formula  space group  system  method  result
Ir3WO8  Immm  -  TPSS  density of states within about 0.4 eV of the Fermi level 0.434 states/eV per atom; spin polarisation near the Fermi level -0.11 %; largest spin moment on one atom 0.087 μB
WMoAgAl9  P312  -  LDA  density of states within about 0.4 eV of the Fermi level 0.448 states/eV per atom
Ag4SiGeSe2S4  Cm  -  PBEsol  density of states within about 0.4 eV of the Fermi level 0.103 states/eV per atom; highest zone-centre vibration of the computed cell 539.7 cm⁻¹; energy of mixing from Ag4SiGeSe6 and Ag4SiGeS6 in the Cm structure -14.28 meV/atom
Pt2AlGaGe2  P-4m2  -  AM05  density of states within about 0.4 eV of the Fermi level 0.305 states/eV per atom; energy of mixing from PtAlGe and PtGaGe in the F-43m structure 0.352 meV/atom
Y2CoRh2Ge  C2/m  -  PBEsol  density of states within about 0.4 eV of the Fermi level 0.751 states/eV per atom; shear modulus (Hill average) 55.09 GPa; Young's modulus (Hill average) 147.1 GPa; highest zone-centre vibration of the computed cell 293.7 cm⁻¹; energy of mixing from Y2Rh3Ge and Y2Co3Ge in the R-3m structure -0.874 meV/atom; Poisson's ratio (Hill average) 0.335
LaGa  P2_1/m  -  LDA  density of states within about 0.4 eV of the Fermi level 1.024 states/eV per atom
YRh2AlGa  Fmm2  -  vdW-DF2  density of states within about 0.4 eV of the Fermi level 0.537 states/eV per atom; energy of mixing from YRh2Ga2 and YRh2Al2 in the I4/mmm structure -8.284 meV/atom
Sc2ZrInO  P4/mmm  -  vdW-DF2  density of states within about 0.4 eV of the Fermi level 0.845 states/eV per atom
Mg3Zn3Y4Mn2  I4/mmm  -  PBEsol+SOC  density of states within about 0.4 eV of the Fermi level 0.880 states/eV per atom; largest spin moment on one atom 3.563 μB; largest orbital moment on one atom, in size 0.015 μB
LaY4Si2O12  C2/m  -  HSE06  density of states within about 0.4 eV of the Fermi level 0.393 states/eV per atom
Zr6C5  C2/m  on the lattice of Ti6C5  N12  density of states within about 0.4 eV of the Fermi level 0.248 states/eV per atom
Mg2Sc2Ni  Fmmm  -  SOGGA11  density of states within about 0.4 eV of the Fermi level 0.733 states/eV per atom
CsRb3H4Po4  Imm2  -  GAM  density of states within about 0.4 eV of the Fermi level 0.543 states/eV per atom
Hf6Al3CN2  C2/m  -  PBEsol  density of states within about 0.4 eV of the Fermi level 0.319 states/eV per atom
Ti3WN2  Imma  -  vdW-DF3-opt2  density of states within about 0.4 eV of the Fermi level 0.633 states/eV per atom
NbCo2Cu  Immm  -  LDA  density of states within about 0.4 eV of the Fermi level 0.596 states/eV per atom
PdNi2  Fmmm  -  r2SCAN  density of states within about 0.4 eV of the Fermi level 1.073 states/eV per atom; spin polarisation near the Fermi level -70.17 %; highest zone-centre vibration of the computed cell 268.2 cm⁻¹; largest spin moment on one atom 0.854 μB
SrPdFeGe2  F222  -  vdW-DF2  density of states within about 0.4 eV of the Fermi level 0.776 states/eV per atom; spin polarisation near the Fermi level -25.82 %; largest spin moment on one atom 2.133 μB
IrRh3Cu  Cm  -  r2SCAN  density of states within about 0.4 eV of the Fermi level 1.105 states/eV per atom; highest zone-centre vibration of the computed cell 223.7 cm⁻¹
Co2AgAl  Fmmm  -  WC  density of states within about 0.4 eV of the Fermi level 1.341 states/eV per atom; spin polarisation near the Fermi level -72.93 %; largest spin moment on one atom 1.195 μB
BaTeSeS  Pmm2  -  r2SCAN  density of states within about 0.4 eV of the Fermi level 0.167 states/eV per atom; highest zone-centre vibration of the computed cell 222.0 cm⁻¹
Hf2AlC  C2/m  -  HSE06  density of states within about 0.4 eV of the Fermi level 0.231 states/eV per atom; highest zone-centre vibration of the computed cell 644.3 cm⁻¹
Sb2Ga2Al3As7  R3m  -  PBEsol  density of states within about 0.4 eV of the Fermi level 0.337 states/eV per atom
TaNb2V2  Cm  -  r2SCAN  density of states within about 0.4 eV of the Fermi level 1.437 states/eV per atom; highest zone-centre vibration of the computed cell 211.8 cm⁻¹; energy of mixing from TaNb4 and TaV4 in the I4/m structure 45.69 meV/atom